First-principles data

| crystal | case | theory | remark | result |
|---|---|---|---|---|
| surface reaction cyclo[C(CH2CH3)CH2CH2CH2CH2](ads) → cyclo[C(CH2CH3)CH2CH2CH2CH](ads) + H(ads) on Rh(100) | - | optB88-vdW//rev-vdW-DF2 | the same calculation in rev-vdW-DF2 missed its lab check | Ea from the adsorbed reactant 0.13 eV |
| reaction Ir(chd)* → Ir* + chd* on Ir(100) | chd: 1,3-cyclohexadiene | optB88-vdW//rev-vdW-DF2 | the same calculation in rev-vdW-DF2 missed its lab check; the barrier may be too low, as DFT didn't follow the whole path; the saddle is mainly another motion than the bond's breaking | Ea from the adsorbed reactant 1.10 eV |
| reaction Ru(MeCp)2* → Ru(cyclo[C(CH2)CHCHCHCH])(MeCp)* + H* on Ru(0001) precovered with 10.1 H per nm² | 1.59 nm² cell | optB88-vdW//rev-vdW-DF2 | the same calculation in rev-vdW-DF2 missed its lab check on clean surfaces' barriers; the search may have missed a lower arrangement of the layer | Ea from the adsorbed reactant 0.66 eV; change in transition-state energy from the clean surface, with both energies relative to the gas 0.27 eV |
| Al(CH3)3(a) → Al(CH3)2(a) + CH3(a) on Mo(321) precovered with 3.6 × 10¹⁴ N(CH3)2/cm² | 1.11 nm² cell | optB88-vdW//rev-vdW-DF2 | the same calculation in rev-vdW-DF2 missed its lab check on clean surfaces' barriers; the layer rearranges into a higher form than its reference, and a lower one may exist; an adsorbed state may be short-lived; it may split as it lands | Ea from the adsorbed reactant 0.05 eV |